ordered Hf₀.₅Zr₀.₅O₂ [Pc, #7], W substituting for Hf complexed with Y substituting for Zr, atomically ordered alloy, global-minimum geometry for each charge state q; DD-r²SCAN (remark: not checked against measurements); algebraically smallest eigenvalue of P_ij, the elastic dipole tensor, in the +1 charge state with E_F at the valence-band edge (positive if the crystal expands): -1.2 eV; intermediate principal value of the force dipole tensor (elastic dipole, positive for dilation of the crystal) in the +1 charge state, E_F at the valence band top: 2.6 eV; highest principal component of the elastic dipole tensor, P_max (charge state +1, Fermi level at the valence band maximum, positive for expansion of the host): 7.8 eV
m-ZrO₂, Ge substituting for Zr complexed with Ta substituting for Zr, ground-state configuration in each charge state; DD-r²SCAN (remark: not checked against measurements); algebraically smallest eigenvalue of P_ij, the elastic dipole tensor, in the -1 charge state with E_F at the valence-band edge (positive if the crystal expands): 1.8 eV; intermediate principal value of the force dipole tensor (elastic dipole, positive for dilation of the crystal) in the -1 charge state, E_F at the valence band top: 3.4 eV; highest principal component of the elastic dipole tensor, P_max (charge state -1, Fermi level at the valence band maximum, positive for expansion of the host): 9.9 eV